First-principles data

Crystal, Symmetry, Case, Theory, Remark, Result
Cd6 Se5 Te1, Pmm2, "neutral interstitial O, 24-atom supercell, elemental reference states", TM, doubtful: it includes the strain energy of another functional's geometry, defect formation energy -0.27 eV
SrAu2AgZn2 intermetallic, P-3m1, "neutral vacant Sr site, 36-atom supercell, elemental reference states", BLYP, doubtful: it includes the strain energy of another functional's geometry, defect formation energy 3.37 eV
Nb3B2 (niobium boride), P4/mbm, "N substituting for B, 1 of 12 replaced", DFT-r2SCAN, -, density of states within about 0.4 eV of the Fermi level 0.274 states/eV per atom
B2 N1 Rh2 Sr1, I4/mmm, "Ca substituting for Sr, 1 of 5 replaced", PET-MAD-S 1.6 (machine-learned potential), -, substitution energy -0.18 eV